Calculated properties

InGaZnO4 in the amorphous state, In atom (bonded to 6 O at 2.09 to 2.47 Å), defect-free, quenched sample 5 / r²SCAN with semicore states (remark: such values missed their lab check, which had only other elements; a learned potential made the glass) / ¹¹⁵In quadrupolar coupling constant C_Q 163 MHz